Calculations on scandium at the (10-11)[1-210] symmetric tilt grain boundary in hcp ruthenium (substitutional at a Ru site 2.3 Å from the GB plane, one solute per 0.66 nm²) with DFT (r2SCAN) (remark: this method missed its lab check) yield a ΔE_seg (bulk Ru substitutional reference, negative = exothermic segregation) of -0.25 eV.